First-principles data

r2SCAN+rVV10 run on Pa2SnS6 (C2/c) finished: mean Bader atomic volume of protactinium = 19.1 Å^3, mean Bader atomic volume of tin = 23.6 Å^3, mean Bader atomic volume of sulfur = 31.9 Å^3
DFT (r2SCAN) run on PbAgCsF6 (P312, no. 149) finished: zz component of the Pb electric-field-gradient tensor in its principal axis system = 2.30 ×10²¹ V/m², lead electric field gradient (EFG) asymmetry parameter = 0.00, zz component of the F electric-field-gradient tensor in its principal axis system = 12.4 ×10²¹ V/m², fluorine electric field gradient (EFG) asymmetry parameter = 0.28
DFT (r2SCAN) run on Ga4Rh2NiY (R-3m, no. 166) finished: C_abs/V of a small sphere in water (400–700 nm) = 21 μm²/μm³, C_abs/V of a small sphere in water (700–1350 nm) = 6.1 μm²/μm³
DFT (r2SCAN) run on Zr2BaF10 (C2/c, no. 15) finished: Ba 5p PDOS per atom integrated over occupied states = 6.0, centre of gravity of the occupied Ba 5p states with respect to the top of the valence band = -8.14 eV, Zr 4d PDOS per atom integrated over occupied states = 1.5, centre of gravity of the occupied Zr 4d states with respect to the top of the valence band = -2.65 eV, F 2p PDOS per atom integrated over occupied states = 5.6, centre of gravity of the occupied F 2p states with respect to the top of the valence band = -1.47 eV
DFT (r2SCAN) run on AlFe3Ta2 (P6_3/mmc, no. 194) (remark: metallic, and in good metals electrons carry most of the heat) finished: B/G ratio = 1.70, speed of sound (longitudinal) = 5.47 km/s, vt = 3.14 km/s, Debye velocity = 3.49 km/s, T_Debye = 434 K, minimum lattice thermal conductivity = 1.1 W m-1 K-1
r2SCAN+U run on Pu2RbCs3Br9 (C2/m, no. 12) finished: Pu 6d projected DOS at the Fermi level (states/eV per Pu atom) = 0.027, Pu 5f projected DOS at the Fermi level (states/eV per Pu atom) = 2.99, Br 4p projected DOS at the Fermi level (states/eV per Br atom) = 0.025
DFT (r2SCAN) run on SrPdP2O8 (C2/c, no. 15) finished: incompressibility = 80 GPa
DFT (r2SCAN) run on Ga2RuLi (Fm-3m, no. 225) finished: Ru 4d projected DOS at the Fermi level (states/eV per Ru atom) = 0.81, Ga 4s projected DOS at the Fermi level (states/eV per Ga atom) = 0.038, Ga 4p projected DOS at the Fermi level (states/eV per Ga atom) = 0.28
DFT (r2SCAN) run on BaCuF6 (R-3m) finished: real part of the relative permittivity at 633 nm = 3.2, optical dielectric constant (imaginary part, 633 nm) = 1.0
DFT (r2SCAN) run on Rh2V3Nb3 (R32, no. 155) finished: real part of the relative permittivity at 633 nm = -10, optical dielectric constant (imaginary part, 633 nm) = 44
DFT (r2SCAN) run on RuCoP4 (P2/m, no. 10) (remark: metallic, and in good metals electrons carry most of the heat) finished: B/G ratio = 1.31, speed of sound (longitudinal) = 8.09 km/s, vt = 4.98 km/s, Debye velocity = 5.49 km/s, T_Debye = 682 K, minimum lattice thermal conductivity = 1.7 W m-1 K-1
DFT (r2SCAN) run on CoMn2Si (I4/mmm, no. 139) finished: second-order elastic constant C11 = 314 GPa, second-order elastic constant C12 = 92.2 GPa, second-order elastic constant C13 = 115 GPa, second-order elastic constant C33 = 215 GPa, second-order elastic constant C44 = 137 GPa, second-order elastic constant C66 = 88.8 GPa
r2SCAN+rVV10 shifted to the HSE06 gap run on SiC6N4H8F6 (Cmmm, no. 65) finished: refractive index along the a axis at 589 nm = 1.45, nb(589 nm) = 1.80, RI at 589 nm (along c) = 1.72
DFT (r2SCAN) run on PtCaGe (Pnma, no. 62) finished: real part of the relative permittivity at 633 nm = -4.0, optical dielectric constant (imaginary part, 633 nm) = 10
DFT (r2SCAN) run on Hf4NSe5 (C2/m, no. 12) finished: second-order elastic constant C11 = 134 GPa, second-order elastic constant C12 = 24.1 GPa, second-order elastic constant C13 = 21.8 GPa, second-order elastic constant C22 = 183 GPa, second-order elastic constant C23 = 45.7 GPa, second-order elastic constant C33 = 143 GPa
r2SCAN shifted to the HSE06 gap run on Co5RbS8 (C2/m, no. 12) finished: n(0) = 3.69, electronic dielectric constant = 13.6, real part of the complex refractive index at 589 nm = 4.62, Δn (long-wavelength limit) = 0.389, Δn(589 nm) = 0.719, photon energy at which the direct absorption coefficient reaches 1 μm⁻¹ = 1.65 eV
DFT (r2SCAN) run on WZn2AgO6 (C2/m, no. 12) finished: electron effective mass along b = 2.4 m0, electron mass 7° off the ab-plane normal = 8.6 m0, effective mass mn* for electrons 7° away from the a axis = 16 m0
DFT (r2SCAN) run on Ir4Sr3Ge4 (Immm, no. 71) finished: CIELAB lightness L* = 78, colour parameter a* = -1, CIE 1976 b* coordinate = 5, chroma (C*ab) = 5
r2SCAN+rVV10 run on C9H14O5 (P2_1, no. 4) finished: B/G ratio = 2.07, speed of sound (longitudinal) = 3.66 km/s, vt = 1.99 km/s, Debye velocity = 2.22 km/s, T_Debye = 326 K, minimum lattice thermal conductivity = 1.0 W m-1 K-1
DFT (r2SCAN) run on Cu3NaK4F12 (Im-3m, no. 229) finished: E_f = -2.51 eV per atom
r2SCAN with spin–orbit coupling run on Fr3Rb(TeO3)2 (P-3m1) finished: spin splitting of the valence band = 0.00 meV, spin-splitting parameter α of the valence band = 0.00 eV Å, conduction-band spin splitting = 0.00 meV, CB spin-splitting coefficient α = 0.00 eV Å
DFT (r2SCAN) run on Sn4Rh4Y3 (Immm, no. 71) finished: V/N = 21.5 Å3/atom
r2SCAN+U run on RbInUBr6 (P-31c) finished: net magnetization = 0.22 μB/atom
DFT (r2SCAN) run on Sn4Zn3PdSr2 (P-4m2, no. 115) finished: mean Bader atomic volume of strontium = 20.5 Å^3, mean Bader atomic volume of palladium = 24.2 Å^3, mean Bader atomic volume of zinc = 19.7 Å^3, mean Bader atomic volume of tin = 29.1 Å^3
r2SCAN+rVV10 shifted to the HSE06 gap run on Au2NaRb3Sb2 (Pm, no. 6) finished: refractive index at 589 nm in a direction 35° from the a axis = 2.85, nb(589 nm) = 4.16, principal index of refraction at λ = 589 nm with vibration direction 53° from c = 4.16
DFT (r2SCAN) run on PtRh5Mg6 (Immm, no. 71) finished: closest Mg–Rh contact distance = 2.67 Å, closest Mg–Pt contact distance = 2.70 Å
DFT (r2SCAN) run on IrFe3P8 (P2/m, no. 10) finished: Fe 3d PDOS per atom integrated over occupied states = 7.0, EF-referenced center of mass of the occupied Fe 3d partial DOS = -2.22 eV, Ir 5d PDOS per atom integrated over occupied states = 7.7, EF-referenced center of mass of the occupied Ir 5d partial DOS = -4.50 eV, P 3p PDOS per atom integrated over occupied states = 3.4, EF-referenced center of mass of the occupied P 3p partial DOS = -4.59 eV
DFT (r2SCAN) run on ZnSiAsP (I2_12_12_1, no. 24) finished: average net Bader charge per Zn atom = 0.63 e, average net Bader charge per Si atom = 1.77 e, average net Bader charge per As atom = -1.04 e, average net Bader charge per P atom = -1.36 e
r2SCAN+rVV10 run on TlBrF (Pm, no. 6) finished: V/N = 24.6 Å3/atom
r2SCAN+rVV10 run on BiY2Sb (I4_1/amd, no. 141) finished: zz component of the Y electric-field-gradient tensor in its principal axis system = 0.15 ×10²¹ V/m², yttrium electric field gradient (EFG) asymmetry parameter = 0.45, zz component of the Bi electric-field-gradient tensor in its principal axis system = 2.38 ×10²¹ V/m², bismuth electric field gradient (EFG) asymmetry parameter = 0.00, absolute value of the nuclear quadrupole coupling constant of bismuth = 24.3 MHz, highest NQR transition frequency for Bi = 4.05 MHz
DFT (r2SCAN) run on ScBeKSe3 (Cmcm, no. 63) finished: computed minimum direct band gap = 2.03 eV
r2SCAN+rVV10 run on RbTlThBr6 (P-31c) finished: V/N = 40.5 Å3/atom